Computed values

[r2SCAN on HSE06 geometries] c-silicon, Mo substitutional (Mo_Si), charge -1, spin 1/2, about D2d symmetry, nucleus: Si with 4 Si at 2.35 to 2.36 Å, 3.87 Å from the atom with the most spin, mean of 8 alike: spin-up minus spin-down electron count in the atom's Voronoi cell = 0.005 electrons
[r2SCAN on HSE06 geometries] 4H-silicon carbide, H–P defect pair (H_i–P_Si), 4H polytype, charge +1, spin 1/2, on the hexagonal site of Si, about C3v symmetry, nucleus: Si with 4 C at 1.86 to 1.93 Å, 2.65 Å from the atom with the most spin, mean of 3 alike (remark: this charge is never the stable one): spin-up minus spin-down electron count in the atom's Voronoi cell = 0.032 electrons
[DD-PBE0 on HSE06 geometries] baddeleyite-type hafnium oxide, Si–C defect pair (Si_Hf–C_O), charge +3, spin 1/2, on the O site with 3 Hf at a mean 2.08 Å, about C1 symmetry, nucleus: Si with 4 O at 1.71 to 1.83 Å and 1 C at 1.84 Å, part of the defect, 1.84 Å from the atom with the most spin: spin-up minus spin-down electron count in the atom's Voronoi cell = 0.025 electrons
[r2SCAN on HSE06 geometries] alpha-quartz SiO2 [P3221], N on O's site next to interstitial Cu, charge +2, spin 1, about C1 symmetry, nucleus: O with 2 Si at 1.63 to 1.67 Å, 3.46 Å from the atom with the most spin: spin-up minus spin-down electron count in the atom's Voronoi cell = 0.027 electrons
[r2SCAN on HSE06 geometries] beta-silicon nitride [P63/m], vacancy–P defect pair (v_N–P_Si), charge -3, spin 1/2, on the N site with 3 Si at a mean 1.74 Å, about Cs symmetry, nucleus: Si with 4 N at 1.72 to 1.74 Å, 4.52 Å from the atom with the most spin, mean of 2 alike (remark: its atoms moved far from the named sites): spin-up minus spin-down electron count in the atom's Voronoi cell = 0.006 electrons